An ordered monolayer of the phosphonic acid C12H24F3O3P (R-PO(OH)2 → RPO3H* + ½ H2, R = 12,12,12-trifluorododecyl) on (111) face of bare iridium (4.49 molecules per nm², 2 per cell) was studied in rev-vdW-DF2 (remark: not checked against measurements), where its work function of the uncoated surface equals 5.78 eV. Within optB88-vdW on rev-vdW-DF2 geometries, an ordered monolayer of the carboxylic acid C8H8O2 (R-COOH → RCOO* + ½ H2, R = benzyl) on bare RuAl(110) (3.19 molecules per nm², 2 per cell) (remark: not checked against measurements; r2SCAN+rVV10's magnetism here may be an artefact; noisy by about 0.05 eV) is found to have a work function of the uncoated surface of 4.92 eV. An ordered monolayer of the amine C10H6F17N (R-NH2 → RNH2*, R = 1H,1H,2H,2H-perfluorodecyl) on (110) face of bare copper (2.79 molecules per nm², 1 per cell) was studied in optB88-vdW on rev-vdW-DF2 geometries (remark: not checked against measurements; noisy by about 0.05 eV), where its work function of the uncoated surface equals 4.76 eV. An ordered monolayer of the phosphonic acid C11H25O4P (R-PO(OH)2 → RPO3H* + ½ H2, R = 11-hydroxyundecyl) on (111) face of bare gold (3.92 molecules per nm², 2 per cell) was studied in optB88-vdW on rev-vdW-DF2 geometries (remark: not checked against measurements; noisy by about 0.05 eV; without the herringbone reconstruction), where its work function of the uncoated surface equals 5.51 eV. Within rev-vdW-DF2, an ordered monolayer of the carboxylic acid C7H6O2 (R-COOH → RCOO* + ½ H2, R = phenyl) on clean Ta-terminated θ-TaN(0001) (4.48 molecules per nm², 2 per cell) (remark: not checked against measurements) is found to have a work function of the uncoated surface of 5.27 eV. Within optB88-vdW on rev-vdW-DF2 geometries, an ordered monolayer of the amine C8H19N (R-NH2 → RNH2*, R = octyl) on bare β-Mo2N(001) (5.54 molecules per nm², 1 per cell) (remark: not checked against measurements; r2SCAN+rVV10's magnetism here may be an artefact; noisy by about 0.05 eV) is found to have a work function of the uncoated surface of 4.15 eV. Within optB88-vdW on rev-vdW-DF2 geometries, an ordered monolayer of the thiol C11H25NS (R-SH → RS* + ½ H2, R = 11-aminoundecyl) on uncoated NiAl(110) substrate (4.33 molecules per nm², 1 per cell) (remark: not checked against measurements; noisy by about 0.05 eV) is found to have a work function of the uncoated surface of 4.92 eV. Within optB88-vdW on rev-vdW-DF2 geometries, an ordered monolayer of the thiol C8H18S (R-SH → RS* + H*, R = octyl, H* on a surface anion) on uncoated RuO2(110) substrate (2.55 molecules per nm², 1 per cell) (remark: not checked against measurements; r2SCAN+rVV10's magnetism here may be an artefact; noisy by about 0.05 eV) is found to have a work function of the uncoated surface of 5.75 eV.